At the RPBE at r2SCAN's lattice level, H_i in zinc-blende ZnS [F-43m, #216] (charge state +1, C_3v symmetry) shows a H–S bond length at the defect (64-site supercell, single k-point) of 1.349 Å.